Simulation summary

Within r²SCAN-D4//ωB97X-D3(BJ), the gas-phase dissociative ionization e⁻ + BMe2(Me-amd) → BMe2⁺ + Me-amd + 2 e⁻ (Me-amd: N,N'-dimethylacetamidinato) (remark: not checked against measurements) is found to have a thermodynamic threshold (T = 0 K) of 10.87 eV.
Within ωB97M-V//ωB97X-D3(BJ), the gas-phase ion-pair formation e⁻ + CrO2(OH)(OiPr) → CrO2(OiPr)⁺ (rearranged) + OH⁻ + e⁻ (remark: not checked against measurements) is found to have a thermodynamic threshold (T = 0 K) of 9.74 eV.
Within B2GP-PLYP-D3(BJ)//ωB97X-D3(BJ), the gas-phase dissociative electron attachment e⁻ + Zr(tBu)(OMe)3 → Zr(OMe)3 + tBu⁻ (remark: not checked against measurements) is found to have a thermodynamic threshold (T = 0 K) of 2.81 eV.
the gas-phase dissociative electron attachment e⁻ + MgPhCl → MgPh⁻ + Cl was studied in ωB97M-V//ωB97X-D3(BJ) (remark: not checked against measurements), where its thermodynamic threshold (T = 0 K) equals 3.72 eV.
the gas-phase ion-pair formation e⁻ + Hf(OMe)4(OMe2) → Hf(OMe)3(OMe2)⁺ + OCH3⁻ + e⁻ was studied in PBE0-D3(BJ)//ωB97X-D3(BJ) (remark: not checked against measurements), where its thermodynamic threshold (T = 0 K) equals 7.59 eV.
the gas-phase ion-pair formation e⁻ + Ti(NMe2)3(SMe) → Ti(NMe2)2(SMe)⁻ + NMe2⁺ (rearranged) + e⁻ was studied in ωB97M-V//ωB97X-D3(BJ) (remark: not checked against measurements), where its thermodynamic threshold (T = 0 K) equals 8.44 eV.
gas-phase electron-impact dissociative ionization of TiCl4·py to TiCl3·py⁺ + a neutral Cl atom, with 2 electrons outgoing (py: pyridine) was studied in PBE0-D3(BJ)//ωB97X-D3(BJ) (remark: not checked against measurements), where its thermodynamic threshold (T = 0 K) equals 9.90 eV.
the gas-phase dissociative ionization e⁻ + Co(acac)(C4H6) → Co(acac)⁺ + 1,3-C4H6 + 2 e⁻ (acac: acetylacetonato, ligand: butadiene) was studied in r²SCAN-D4//ωB97X-D3(BJ) (remark: not checked against measurements), where its thermodynamic threshold (T = 0 K) equals 9.03 eV.
the gas-phase ion-pair formation e⁻ + Nb(SiMe3)F4 → Nb(SiMe3)F3⁺ (rearranged) + F⁻ + e⁻ was studied in r²SCAN-D4//ωB97X-D3(BJ) (remark: not checked against measurements; a ground state's spin is unsure), where its thermodynamic threshold (T = 0 K) equals 9.39 eV.
Within r²SCAN-D4//ωB97X-D3(BJ), the gas-phase dissociative electron attachment e⁻ + AlCl2(iPr-amd) → AlCl2 + iPr-amd⁻ (iPr-amd: N,N'-diisopropylacetamidinato) (remark: not checked against measurements) is found to have a thermodynamic threshold (T = 0 K) of 3.40 eV.
the gas-phase dissociative ionization e⁻ + MnCp(CO)(N2) → MnCp(CO) + N2⁺ + 2 e⁻ was studied in B2GP-PLYP-D3(BJ)//ωB97X-D3(BJ) (remark: not checked against measurements; a ground state's spin is unsure; spin-contaminated), where its thermodynamic threshold (T = 0 K) equals 16.01 eV.
Within r²SCAN-D4//ωB97X-D3(BJ), the gas-phase dissociative electron attachment e⁻ + Y(allyl)3 → Y(allyl)2⁻ + allyl (remark: not checked against measurements; a ground state's spin is unsure) is found to have a thermodynamic threshold (T = 0 K) of 2.37 eV.
Within CCSD(T)//ωB97X-D3(BJ), the gas-phase dissociative ionization of AlF3(thf) forming THF⁺ and neutral AlF3 plus 2 e⁻ (thf: tetrahydrofuran) (remark: not checked against measurements) is found to have a thermodynamic threshold (T = 0 K) of 11.08 eV.
Within CCSD(T)//ωB97X-D3(BJ), the gas-phase dissociative electron attachment e⁻ + GeCl3(SMe) → GeCl2(SMe)⁻ + Cl (remark: not checked against measurements) is found to have a thermodynamic threshold (T = 0 K) of 0.46 eV.
Within ωB97M-V//ωB97X-D3(BJ), the gas-phase dissociative ionization e⁻ + GeCl3(hfac) → GeCl2(hfac)⁺ + Cl + 2 e⁻ (hfac: hexafluoroacetylacetonato) (remark: not checked against measurements) is found to have a thermodynamic threshold (T = 0 K) of 10.39 eV.
Within ωB97M-V//ωB97X-D3(BJ), the gas-phase dissociative ionization e⁻ + WCl5(OtBu) → WCl4(OtBu) + Cl⁺ + 2 e⁻ (remark: not checked against measurements) is found to have a thermodynamic threshold (T = 0 K) of 15.04 eV.